Simulation summary

PBE+D2 gives rhombohedral VNbCN [R3m, #160] ((0001) biaxial strain, ε = -2.4%) an electronic density of states near the Fermi level (within about 0.2 eV) of 0.422 states/eV per atom and an average Fermi velocity of 4.748 10⁵ m/s.
SevenNet-l3i5 (machine-learned potential) predicts that rhombohedral CdZn<sub>4</sub>Se<sub>3</sub>Te<sub>2</sub> [R3m, #160] has a volume of 27.2 Å³/atom.
r²SCAN+rVV10 gives B1-molybdenum mononitride an electronic density of states near the Fermi level (within about 0.2 eV) of 0.824 states/eV per atom and an average Fermi velocity of 6.153 10⁵ m/s.
PBE predicts that cesium hexaiodostannate(IV) double perovskite (-1% strain applied along the [111] axis) (remark: without LO-TO splitting) has a highest Γ-point phonon frequency of 150 cm⁻¹.
PBE+D3(BJ) predicts that trigonal iridium disulphide [P-3m1, #164] (remark: without LO-TO splitting) has a highest Γ-point phonon frequency of 358 cm⁻¹.
PBE predicts that hexagonal iron monoantimonide [P6<sub>3</sub>/mmc, #194] (NSP calculation) has an electronic density of states near the Fermi level (within about 0.4 eV) of 1.359 states/eV per atom and an energy relative to the ferromagnetically initialized state of 142.3 meV per Fe atom.
LDA predicts that rhombohedral ordered In<sub>0.6</sub>Ga<sub>0.4</sub>Sb [R3m, #160] ((0001) biaxial strain, ε = -0.75%) (remark: doubtful) has an electronic density of states near the Fermi level (within about 0.2 eV) of 0.023 states/eV per atom.
r2SCAN predicts that monoclinic ordered Ge<sub>0.5</sub>Si<sub>1.5</sub>C<sub>3</sub> [Cm, #8] has a shortest center-to-vertex distance in the C coordination polyhedron of 1.546 angstrom and a distance from C to its farthest first-shell neighbor of 1.674 angstrom.
PET-OMat-S (machine-learned potential) predicts that monoclinic Y<sub>3</sub>Sc<sub>2</sub>AlN<sub>6</sub> [P2/m, #10] has a lowest ω<sub>opt</sub>(Γ) (< 0 if imaginary) of -168.9 cm⁻¹.
PBE+D3(BJ) gives MoWS2Se2 [P-6m2] (-0.75% biaxial strain in the (0001) plane) a lattice constant a of 3.187 angstrom, a cell parameter along the c axis of 12.49 angstrom, a density of 7.588 g/cm³, an average nearest-neighbour interatomic distance of 2.463 angstrom, a shortest center-to-vertex distance in the Mo coordination polyhedron of 2.511 angstrom and a distance from Mo to its farthest first-shell neighbor of 2.511 angstrom.
PBE predicts that hexagonal Ni<sub>6</sub>BSi<sub>2</sub> [P-62m, #189] has a formation energy per atom of -0.48 eV atom⁻¹.
rev-vdW-DF2 gives MoW3Te8 [Imm2] (-1.5% uniaxial strain along [001]) a lattice constant a of 3.547 angstrom, a unit-cell edge length b of 28.27 angstrom, a cell parameter along the c axis of 6.032 angstrom, a density of 9.159 g/cm³, an average nearest-neighbour interatomic distance of 2.725 angstrom and a shortest center-to-vertex distance in the Te coordination polyhedron of 2.722 angstrom.